- hexagonal La₂O₃ (No. 164), substitutional N impurity at the O site complexed with a substitutional Ge impurity at the La site, charge +1, spin 1/2, on the O site with 4 La at a mean 2.39 Å, about C1 symmetry, nucleus: La with 7 O at 2.40 to 2.75 Å, 4.98 Å from the atom with the most spin: r2SCAN on HSE06 geometries (remark: this charge is never the stable one; the isotropic part lacks core polarization) A_iso(¹³⁹La) 34.1 MHz, lanthanum-139 axial hyperfine parameter b (with A∥ = a + 2b) 7.72 MHz
- ordered Hf₀.₅Zr₀.₅O₂ (No. 7), vacancy on the O sublattice complexed with a substitutional La impurity at the Hf site, polar orthorhombic phase, Hf and Zr in alternate (001) planes, charge -2, spin 1/2, on the O site with 2 Hf and 1 Zr at a mean 2.11 Å, about C1 symmetry, nucleus: La with 7 O at 2.33 to 2.89 Å, part of the defect, 3.53 Å from the atom with the most spin: HSE06 (remark: hardly checked against measurements for such a metal; the isotropic part lacks core polarization) A_iso(¹³⁹La) -26.6 MHz, lanthanum-139 axial hyperfine parameter b (with A∥ = a + 2b) 7.04 MHz